* Sr2Y2Au2SeS5 (Pm): PET-OMAD-S (machine-learned potential) formation energy -1.58 eV/atom
* Al4 Ru5 W1 (P4/mmm, No. 123): r²SCAN volume 13.6 Å³/atom
* Si1 Ti1 W1 (Pnma, No. 62): r2SCAN+SOC density of states within about 0.4 eV of the Fermi level 0.424 states/eV per atom
* Mo3 S5 Se3 Sn1 (P3m1, No. 156), Sn_S^× defect (site 1 of 5), supercell size: 36 atoms: HSE06+D3(BJ) (remark: doubtful: the moment doesn't fit the electron count, so bands are partly filled on this k-mesh) computed gap between filled and empty levels 0.000 eV, net spin moment of the cell 1 μB, largest spin moment on one atom 0.184 μB
* Ir3 Rh1 (Pm-3m, No. 221), (111)-oriented surface, 8.8 Å thick layer: PET-MAD-S 1.6 (machine-learned potential) surface energy 2.44 J/m2
* Ge4 Ir3 Pt1 (Pm, No. 6), Ru_Ir defect (site 1 of 3), 1 of 12 replaced: PBEsol density of states within about 0.4 eV of the Fermi level 0.411 states/eV per atom
* In1 Pd2 Si1 Sr1 (P4/nmm, No. 129), Ca_Sr defect, doped with 25% calcium: LDA density of states within about 0.4 eV of the Fermi level 0.524 states/eV per atom
* Au1 Ni1 Sn4 (P4/mmm, No. 123), Sn_Au^× defect, supercell size: 24 atoms: BEEF-vdW density of states within about 0.4 eV of the Fermi level 0.480 states/eV per atom
* ordered In0.5Al0.5S (Ima2, No. 46), (010)-oriented surface, 4.5 Å thick layer: LDA (remark: doubtful: it includes the strain energy of another functional's geometry) surface energy 0.59 J/m2
* In7 N1 P6 (Imm2, No. 44), Vac_In^× defect (site 3 of 4), supercell size: 28 atoms: r²SCAN (remark: doubtful: the moment doesn't fit the electron count, so bands are partly filled on this k-mesh) net spin moment of the cell 1.667 μB, largest spin moment on one atom 0.807 μB
* Ti2Rh3Cu (P-3m1): PBEsol (remark: without LO-TO splitting) highest zone-center phonon 285 cm-1
* C4 Cr1 Nb1 Ta2 (R3m, No. 160), Sn_Nb defect, 1 of 4 replaced: HSE06 substitution energy 5.89 eV
* Pd2Ni (I4/mmm), (001) surface, 21.8 Å film: LDA density of states within about 0.2 eV of the Fermi level 1.654 states/eV per atom, spin polarisation near the Fermi level -61.55 %, largest spin moment on one atom 0.822 μB
* PbSiO3 (P2/c), neutral O interstitial, 60-atom cell: HSE06 computed widest gap near the Fermi level 4.240 eV, computed gap between filled and empty levels 4.240 eV
* TiNb3 (P4/mmm), Sc substituting for Nb (next to 4 Nb and 4 Ti), 4.17% Sc: r²SCAN lattice constant a 4.662 Å, lattice constant c 3.289 Å, mean distance from the doped site to its 8 nearest neighbours 2.943 Å, change in volume per atom 0.844 %
* Sb2 Sc2 Y1 Zr1 (I4mm, No. 107), (100)-oriented surface, 4.2 Å thick layer: r2SCAN+SOC density of states within about 0.2 eV of the Fermi level 1.659 states/eV per atom